| Formula | Symmetry | Method | Result |
|---|---|---|---|
| K2GeSe4 | No. 14 | strained cells' levels (r²SCAN, without spin-orbit coupling) | deformation potential constant for holes 0.5 eV |
| Sr3Ni2O6 | No. 139 | r²SCAN, with independent particles | film extinction coefficient at 365 nm 0.56; thin-film refractive index (n) at λ = 365 nm 1.75 |